Computed values

At the PBEsol on r2SCAN geometries level, Ge diffusion by exchange with a vacancy in Mo$_{3}$Si in Pm$\bar{3}$n (substitutional on the Mo site, paired with V_Mo) (remark: not checked against measurements; an upper bound; activation energies built on it missed their lab check) shows an E$_{m}$ (3D) of 2.24 eV and a maximum saddle-point energy of the dopant-moving jumps, with the lowest dopant–vacancy pair as zero of 0.80 eV.
According to HSE06 on r2SCAN geometries, a Zn atom (bonded to 4 O; 3.24 Å from the defect) at an O vacancy holding one H (charge -1; as H on metal; the missing O was bonded to 2 Ga and 2 Zn; nearest metals Ga at 1.7 Å, Zn at 2.1 Å, Ga at 2.3 Å, Zn at 2.4 Å and Zn at 2.8 Å) in Ga-Zn-O in the amorphous phase (Ga:Zn at. ratio 1:1) (remark: such values missed their lab check; a learned potential made the glass; it may ionize in a larger cell; metals trap two of the electrons; the sign means little, as η is near 1) has a ⁶⁷Zn quadrupolar coupling constant C_Q of -11.6 MHz.
At the rev-vdW-DF2//r2SCAN+rVV10 level, the reaction Cr* + F* + Hacac(g) → Cr(acac)* + HF(g) at a top Cr atom (originally bonded to 5 F) on CrF$_{3}$(01$\bar{1}$2) at its fivefold site (1.27 nm² slab cell) (remark: not checked against measurements; its electronic state is in doubt) shows a reaction energy of the ligand's uptake of -1.36 eV.
At the ωB97M-V/SMD//B3LYP-D4 level, the first intermediate in the aqueous cleavage of the Si-C bond of Si(OH)3-CH2SiH3 (a cluster model of SiC or SiCO) by HF (6 further explicit waters, etchant at 1 mol/L, dissociative path; at this point: with the bond whole) shows a Wiberg bond order (WBO) of the silicon–carbon bond to the leaving group of 0.24, a q$_{IAO}$(central Si) of 1.95 e and a leaving C atom charge (IAO) of -0.97 e.